First-principles data

Compound, Space group, System, experiment, Functional, Remark, Result
cerium monosilicide (CeSi), Pnma, -2% axial strain in the [010] direction, -, DFT (PBE), -, "density of states within about 0.2 eV of the Fermi level 2.801 states/eV per atom; spin polarisation near the Fermi level 53.12 %; largest spin moment on one atom 0.644 μB; energy relative to the unstrained cell 2.849 meV/atom; uniaxial stress, positive in tension -1.997 GPa"
titanium dioxide (TiO2), Pnma, ε_biax = +1.5% in the (010) plane, -, MACE-MPA-0 (machine-learned potential), doubtful, "energy relative to the unstrained cell 4.726 meV/atom; mean in-plane stress, positive in tension 2.857 GPa"
La2NiSnO6, P4/mmm, -, -, DFT (PBEsol), -, density of states within about 0.2 eV of the Fermi level 0.150 states/eV per atom; spin polarisation near the Fermi level 4.20 %
Fe2CoAl, P4/mmm, -, -, DFT (PBE), -, lattice constant a 3.554 Å; lattice constant c 3.776 Å; density 6.878 g/cm³; mean distance to the nearest neighbour 2.513 Å
NiAgCu2, P2, -, -, PW91, doubtful: it includes the strain energy of another functional's geometry, formation energy 0.15 eV/atom
InGa3S4, P3m1, -, -, PBE+D3, -, mean electron effective mass 0.18 m_e
Si2GeSn, Pm, ε_biax = +1.5% in the (010) plane, -, PET-MAD-S 1.6 (machine-learned potential), -, "energy relative to the unstrained cell 4.758 meV/atom; mean in-plane stress, positive in tension 2.027 GPa"
wurtzite zinc sulphide, -, "-3.6% [11-20] uniaxial strain, lateral dimensions fixed", "unstrained ZnS (2H, P63mc): band gap = 3.91 eV (2 K, gap at Gamma)", HSE06@PBE, -, calculated band gap 3.48 eV
Ag3Zn, Pm-3m, -, -, rSCAN, doubtful, density of states within about 0.2 eV of the Fermi level 0.252 states/eV per atom
Li2SbPO6, R-3, -, -, PET-MAD-S 1.6 (machine-learned potential), -, lowest optical phonon at the zone centre (negative if imaginary) 169.5 cm⁻¹
MnFeP2S6, -, sheet, -, hybrid DFT (HSE06), doubtful: this k-mesh is coarse for a metal, work function 5.24 eV
La4TeS3O4, Cm, -, -, hybrid DFT (HSE06), -, calculated smallest direct gap 2.697 eV